First-principles data

- cubic Ru2HfGa (space group Fm-3m): DFT-r2SCAN Ru 4d PDOS at EF (states/eV/Ru atom) 1.19, Hf 5d PDOS at EF (states/eV/Hf atom) 0.43, Ga 4s PDOS at EF (states/eV/Ga atom) 0.13, Ga 4p PDOS at EF (states/eV/Ga atom) 0.39
- cubic YZrW4 (space group F-43m): DFT-r2SCAN Y 4d PDOS at EF (states/eV/Y atom) 0.57, Zr 4d PDOS at EF (states/eV/Zr atom) 0.95, W 5d PDOS at EF (states/eV/W atom) 0.52
- tetragonal ZrPd12Bi3 (space group P4/mmm): DFT-r2SCAN Zr 4d PDOS at EF (states/eV/Zr atom) 0.53, Pd 4d PDOS at EF (states/eV/Pd atom) 0.51, Bi 6s PDOS at EF (states/eV/Bi atom) 0.056, Bi 6p PDOS at EF (states/eV/Bi atom) 1.11
- monoclinic Sr2YHfO6 (space group P2_1/c): DFT-r2SCAN Sr 4d PDOS at EF (states/eV/Sr atom) 0.065, Y 4d PDOS at EF (states/eV/Y atom) 0.042, Hf 5d PDOS at EF (states/eV/Hf atom) 0.022, O 2p PDOS at EF (states/eV/O atom) 1.12